the (001) B2LaRu2 surface (#70) (outermost layer Ru, subsurface LaB2) was studied in r²SCAN, where its Ru surface-atom displacement along the outward normal, referenced to the slab center equals -0.26 Å.
The (20-1) surface of Ca2NiSn2 (C2/m) (ending in Ca over Ca and Sn) was studied in r²SCAN, where its Ca surface-atom displacement along the outward normal, referenced to the slab center equals -0.16 Å.
The (010) surface of YPSe3S (P-1) (ending in Se over Se and PSe) was studied in r2SCAN+rVV10, where its Se surface-atom displacement along the outward normal, referenced to the slab center equals -0.01 Å.
the (111) face-centered cubic gold surface (outermost layer Au, subsurface Au) was studied in r²SCAN, where its Au surface-atom displacement along the outward normal, referenced to the slab center equals 0.04 Å.
Within r²SCAN, the (001) Er3LaS6 surface (#11) (outermost layer S, subsurface ErS) is found to have a S surface-atom displacement along the outward normal, referenced to the slab center of 0.09 Å.
the (001) FeMn2 surface (#15) (outermost layer FeMn2, subsurface FeMn2) was studied in r²SCAN, where its Mn surface-atom displacement along the outward normal, referenced to the slab center equals 0.06 Å and its Fe surface-atom displacement along the outward normal, referenced to the slab center equals -0.14 Å.
Within r²SCAN, the (011) C2O12P2Sn4 surface (#14) (outermost layer O, subsurface SnO, P and SnO) is found to have an O surface-atom displacement along the outward normal, referenced to the slab center of -0.46 Å.
the (100) MgCu2-type Al2Sr surface (outermost layer half a layer of Sr, subsurface 2 Al) was studied in r²SCAN, where its Sr surface-atom displacement along the outward normal, referenced to the slab center equals 0.07 Å.
Within r²SCAN, the (103) surface of PbFCl-type PrOCl (P4/nmm) (ending in Cl over PrO) is found to have a Cl surface-atom displacement along the outward normal, referenced to the slab center of 0.20 Å.
Within r²SCAN, the (10-10) surface of TbRhIn (P-62m) (ending in Tb over Rh) is found to have a Tb surface-atom displacement along the outward normal, referenced to the slab center of -0.24 Å.
Within r²SCAN, the (100) lithium azide surface (#12) (outermost layer N, subsurface LiN) is found to have a N surface-atom displacement along the outward normal, referenced to the slab center of -0.08 Å.
the (0001) platinum sesquisulfide surface (#166) (outermost layer S, subsurface Pt, S and S) was studied in r2SCAN+rVV10, where its S surface-atom displacement along the outward normal, referenced to the slab center equals 0.04 Å.